First-principles data

At the r2SCAN+rVV10 level, In3AlSb4 in No. 215 shows a volume per atom of 33 Å3/atom.